Calculated properties

PBE run on GeBi2Te4, ultrathin sheet, uniaxial ΔL/L_0 = +1.6% along the in-plane direction orthogonal to a shortest lattice vector finished: electron affinity = 4.34 eV
optB88-vdW run on copper aluminum ditelluride, ultrathin sheet, uniaxial ΔL/L_0 = +6% along the in-plane direction orthogonal to a shortest lattice vector finished: electron affinity = 4.23 eV
LDA run on SnGeSb4Te8, sheet finished: electron affinity = 4.17 eV
LDA run on Sn2S3Se, ultrathin sheet, biaxially strained in plane by +3% (remark: doubtful) finished: electron affinity = 5.59 eV
MS2 run on SnGeS2Se2, ultrathin sheet, uniaxial strain of +1% parallel to the shortest primitive vector finished: electron affinity = 5.58 eV
r2SCAN+D3(BJ) run on Ga4In2Se3S3, ultrathin sheet, uniaxial strain of +6% parallel to the shortest primitive vector (remark: doubtful) finished: electron affinity = 4.26 eV
r2SCAN+rVV10 run on MoSSe, sheet (remark: doubtful) finished: electron affinity = 4.41 eV
PBE run on SnGeBi4Te8, sheet finished: electron affinity = 4.34 eV
PBEsol run on MoWTe4, ultrathin sheet, biaxially strained in plane by -1% finished: electron affinity = 3.63 eV
r2SCAN run on Mo2S3Te, sheet (remark: doubtful) finished: electron affinity = 3.66 eV
HSE06@PBE run on GaInS2, ultrathin sheet, using the InGaSe2 cell parameters (remark: doubtful) finished: electron affinity = 4.55 eV
LDA run on Ga2TeSe, ultrathin sheet, biaxially strained in plane by +1% (remark: doubtful) finished: electron affinity = 4.63 eV
r2SCAN+D3(BJ) run on In6Se5S, ultrathin sheet, +2% uniaxial strain along the shortest lattice vector, other dimensions fixed finished: electron affinity = 4.37 eV
MS2 run on chromium(III) chloride, ultrathin sheet, biaxially strained in plane by +1.5% finished: electron affinity = 4.27 eV
optB86b-vdW run on InSbSe2Te, ultrathin sheet, using the BiSbSe2Te cell parameters (remark: doubtful) finished: electron affinity = 5.18 eV
PBE run on tin monoxide, ultrathin sheet, +4% uniaxial strain along the shortest lattice vector, other dimensions fixed finished: electron affinity = 2.44 eV
PBEsol run on HfZrS4, sheet finished: electron affinity = 5.32 eV
PBE+D3(BJ) run on CdMgCl4, ultrathin sheet, uniaxially strained in-plane by +2%, normal to a shortest lattice vector, remaining dimensions unchanged finished: electron affinity = 3.54 eV
HSE06 run on ScSbSeTe2, ultrathin sheet finished: electron affinity = 4.00 eV
HSE06@PBE run on PtSnS4, ultrathin sheet finished: electron affinity = 4.65 eV
LDA run on SnNBr, ultrathin sheet finished: electron affinity = 4.94 eV
r2SCAN run on HfSSe, ultrathin sheet, biaxially strained in plane by +0.8% finished: electron affinity = 5.05 eV
PBE run on phosphorus triiodide, ultrathin sheet finished: electron affinity = 3.98 eV
PBE run on Sn2Ge2P2IBr, sheet, -1.5% biaxial strain in its plane (remark: doubtful) finished: electron affinity = 4.24 eV